DFT results

DFT (r2SCAN) run on ZrTi3Te8, I substituting for Te (next to 3 Ti) in a sheet, 1 in 24 finished: cell parameter a = 7.708 Å, distance between the outermost atomic planes = 3.481 Å, average distance from the dopant site to its 3 nearest neighbors = 2.915 Å, change in the in-plane area per atom = 0.143 %
optPBE-vdW run on Co₃Ni₅ [Pmm2, orthorhombic], neutral Co-on-Ni antisite (Co_Ni) (site 5 of 5), 32-atom cell finished: electronic density of states near the Fermi level (within about 0.4 eV) = 1.236 states/eV per atom, spin polarization P close to the Fermi level = -64.56 %, total magnetic moment per cell = 32.61 μ_B, maximum local spin moment = 1.661 μ_B